Simulation summary

[Boltzmann equation in r2SCAN] inverse spinel Mg2SnO4 (Imma): fraction of the phonon thermal conductivity carried by interband tunneling at 300 K (r2SCAN BTE) = 1.57 %, κ_L anisotropy (max/min) at 300 K from the r²SCAN phonon BTE = 1.40, minimum over directions of the lattice thermal conductivity κ_l at 300 K from r2SCAN Boltzmann transport = 20.75 W/mK, mean relative phonon linewidth at 300 K (BTE, r2SCAN) = 0.85 %, r2SCAN BTE lattice thermal conductivity at 300 K, averaged over x, y and z = 23.83 W/mK, r2SCAN orientationally averaged lattice thermal conductivity κ_lat for 20 nm grains at 300 K = 6 W/mK